First-principles data

tetragonal Ba₂ZrS₂Se₂ (I4/mmm) was studied in DFT-r2SCAN (remark: doubtful), where its me* equals 0.29 mₑ. hexagonal In₂GaAlO₆ (P6̄m2) was studied in DFT-r2SCAN, where its me* equals 0.26 mₑ. Within TPSS, monoclinic In₂Al₄AsP₃Sb₂ (C2) is found to have a me* of 0.13 mₑ. Within BEEF-vdW, rhombohedral ordered PbSe₀.₈Te₀.₂ (R3m) is found to have a me* of 0.45 mₑ.